crystal & case & theory & carbon-13 contact hyperfine coupling [MHz] & ¹³C anisotropic hyperfine parameter b (A∥ = a + 2b) [MHz] & spin-up minus spin-down electron count in the atom's Voronoi cell [electrons] & s-projected spin magnetization within the atom's PAW sphere [electrons] & local p-channel spin population (PAW-sphere projection) [electrons] \\
\hline
4H-SiC & silicon-site vanadium adjacent to silicon-site beryllium, 4H polytype, charge 0, spin 1/2, on the hexagonal site of Si and the quasi-cubic site of Si, about C1 symmetry, nucleus: C with 1 Be at 1.82 Å and 3 Si at 1.85 to 1.87 Å, 3.19 Å from the atom with the most spin & HSE06 & 15.4 & 8.02 & 0.073 & 0.004 & 0.044 \\